Ca₂N₅Zr₂ [P4/mmm] by DFT-PBEsol → density of states within about 0.2 eV of the Fermi level 0.508 states/eV per atom
AlMg₂Zn [Amm2] by PET-OMat-S (machine-learned potential) → volume 18.9 Å³ per atom
Bi4Sb2Se9 [Cm] by PET-OMAD-S+D3(BJ) (machine-learned potential) → volume 26.0 Å³ per atom
Pb4CdS2Se3 [R3m], at 8 GPa by PET-MAD-S 1.6 (machine-learned potential) → volume 24.0 Å³ per atom
C3Se8 [P-1] by HSEsol → electron effective mass 1.89 electron masses
FeGaPd₂ [P4/mmm] by DFT-PBEsol → bulk modulus 180 GPa
C₄H₁₂Br₄CuN₂ [C2/c], under an applied pressure of 12 GPa by SevenNet-0+D3(BJ) (machine-learned potential) (remark: doubtful: it relaxed to a cell whose proportions differ from the given one's by over 8%) → volume 8.6 Å³ per atom
Pd2Pb [P63/mmc], -1% biaxial strain in the (0001) plane by DFT-r2SCAN → energy relative to the unstrained cell 2.945 meV/atom, mean in-plane stress, positive in tension -2.665 GPa